DFT results

At the r2SCAN level, an O atom (bonded to 1 In and 3 Zn; 3.27 Å from the defect) at an O vacancy holding one H (charge -1; as H on metal; the missing O was bonded to 1 In, 1 Ga and 1 Zn; nearest metals In at 1.7 Å, Ga at 1.8 Å, Zn at 2.1 Å, Zn at 2.8 Å and Ga at 3.1 Å) in amorphous InGaZnO4 generated with a cooling rate of 3 K/ps (remark: such values missed their lab check; a learned potential made the glass; metals trap two of the electrons, and in HSE06 such forms are almost never as stable as charge +1) shows a ¹⁷O QCC (C_Q) of 2.85 MHz and an asymmetry ηQ of the quadrupole coupling tensor of 0.12.